Computed values

r2SCAN+rVV10 predicts that the reaction Zn(CH3)2(g) → ZnCH3* + CH3* (dissociative adsorption; ZnCH3 goes to the Sb atom and CH3 to the In atom) at two bonded surface atoms (bare In and bare Sb) on clean InSb(110) (1.80 nm² cell) has a TS distance between the Zn and Sb atoms that become bonded of 2.64 Å, a TS distance between the C and In atoms that become bonded of 2.32 Å, a d(Zn–C) at the TS (bond cleaved) of 2.38 Å and a lower bound on the TS imaginary frequency of 66 cm⁻¹.